YCd2SbO6 (R3)
functional: r²SCAN, averaged at 300 K
⟨m_h*⟩: 3.88 m_e

ordered NBr0.5Cl0.5 (Pmma)
functional: r²SCAN+D4
E_form: -0.04 eV per atom

CrO3 (Cmcm)
functional: HSE06 hybrid DFT
calculated minimum direct energy gap: 2.73 eV
expt.: CrO3 (Ama2): band gap 2.0 eV

LiNbWO4 (Pmm2)
functional: r²SCAN+U
calculated density: 7.43 g/cm³
energy above the convex hull of competing phases: 135 meV/atom

LiCdZn (P3m1)
functional: r2SCAN meta-GGA
spectral bandwidth of optical hyperbolicity: 0.00 eV
C*: 7
lightness L*: 82
colour coordinate a*: 4
b* (yellowness/blueness): -6
minimum principal-axis plasma energy ħω_p,min: 6.87 eV

In3AlAs2Te3 (Cm)
functional: a calculation of effective masses (r²SCAN on HSE06's structure, without spin-orbit coupling)
effective electron mass m_n* in the direction of lowest mass: 0.09 m_e
heaviest principal electron mass: 0.12 m_e
electron density-of-states effective mass: 0.10 m_e
interband spacing to the next-higher band at the electron band edge: 1.21 eV
minimum energy separation to the next conduction band for states near the CBM: 1.09 eV
⟨m_h*⟩: 0.65 m_e

YSeF (P-6m2), temperature: 300, bands: hse06, carriers: holes, doping: 19
functional: r²SCAN's bands fitted to HSE06's (with spin-orbit coupling)
HSE06 band gap of the underlying bands, including spin–orbit coupling: 2.16 eV

SrSc2S4 (Pnma)
functional: r2SCAN meta-GGA
magnetic moment: 0.00 μB/atom

ZnGa3TiN5 (C2221)
functional: r2SCAN meta-GGA
atomic volume: 11.6 Å³ per atom

SrBe2Si2 (I4/mmm)
functional: GGA-PBEsol
calculated energy gap: 0.00 eV

GaSeCl7 (R3m)
functional: r²SCAN+D4
atomic volume: 30.7 Å³ per atom

Cs2ZrAsF3 (P3m1)
functional: r2SCAN meta-GGA
calculated density: 4.16 g/cm³
energy above the convex hull of competing phases: 188 meV/atom
cohesive energy of the solid: 4.32 eV per atom

hexagonal Na3Sb
functional: r²SCAN+rVV10, averaged at 300 K
⟨m_h*⟩: 1.42 m_e

S2Br2 (Aea2)
functional: DD-RSH-CAM with spin-orbit coupling
calculated energy gap: 3.69 eV

NbMoO5Br (Cm)
functional: HSE06 hybrid DFT
calculated energy gap: 2.30 eV

AsSeI (P212121)
functional: r²SCAN+rVV10
electron density-of-states effective mass: 1.348 m_e
effective electron mass m_n* in the direction of lowest mass: 0.36 m_e
heaviest principal electron mass: 1.396 m_e
interband spacing to the next-higher band at the electron band edge: 0.00 eV
hole density-of-states effective mass: 3.083 m_e
smallest principal effective mass of holes: 1.303 m_e